Crystal & Space group & Case & Method & Result \\
\hline
monazite-type LaAsO4 & P21/c & at 600 K & r2SCAN meta-GGA & κ$_{lat}$ (a axis) 1.8 W/m·K; lattice thermal conductivity along [010] 1.5 W/m·K; lattice thermal conductivity along the c axis 1.7 W/m·K \\
orthorhombic AlGaO$_{4}$Zn & Imma, #74 & 600 K & r2SCAN meta-GGA & lattice component of thermal conductivity (κ$_{l}$) 10 W/m·K; k$_{L}$ (no isotope scattering) 10 W/m·K; κ$_{lat}$ (grain size 100 nm) 6.6 W/m·K; lattice thermal diffusivity 2.7 mm²/s; volumetric heat capacity at constant volume 3.83 MJ/(m³ K); heat-capacity-weighted relative anharmonic linewidth (% of phonon frequency) 2.8 \\